PBEsol+SOC gives InGaSb2 (Pmm2) (remark: doubtful) a mean Fermi velocity of 9.974 10⁵ m/s. r2SCAN gives L12 Pd3Pt (-3% (001) biaxial strain) (remark: doubtful) a mean Fermi velocity of 2.699 10⁵ m/s. PBEsol predicts that Hf2TaN (Cmmm) (remark: doubtful) has a mean Fermi velocity of 4.030 10⁵ m/s. HSE06 predicts that InSc (P4/mmm, No. 123) (remark: doubtful) has a mean Fermi velocity of 3.967 10⁵ m/s. optB88-vdW gives L10 AuCu (remark: doubtful) a mean Fermi velocity of 9.372 10⁵ m/s. PBEsol predicts that AuPd (Pmmn) (remark: doubtful) has a mean Fermi velocity of 3.200 10⁵ m/s. WC predicts that BaSr (P63/mmc, No. 194) (remark: doubtful) has a mean Fermi velocity of 2.307 10⁵ m/s. MS-PBEl predicts that NiAs-type chromium(II) telluride (remark: doubtful) has a mean Fermi velocity of 4.119 10⁵ m/s. PBEsol predicts that Pd2PtSn (P4/mmm, No. 123) (-1.5% (001) biaxial strain) has a mean Fermi velocity of 2.522 10⁵ m/s, an energy relative to the unstrained cell of 6.189 meV/atom and a mean in-plane stress, positive in tension of -4.218 GPa. WC gives MgRh2W (P4/mmm, No. 123) (+4.5% (100) biaxial strain) (remark: doubtful) a mean Fermi velocity of 4.587 10⁵ m/s and an energy relative to the unstrained cell of 55.33 meV/atom. PBEsol predicts that TaNbAu2 (P4/mmm) (on the lattice of TaNbPd2) (remark: doubtful) has a mean Fermi velocity of 4.430 10⁵ m/s. rev-vdW-DF2 predicts that ScZrRuAu (P4mm) (on the lattice of ScZrRuRh) (remark: doubtful) has a mean Fermi velocity of 4.109 10⁵ m/s.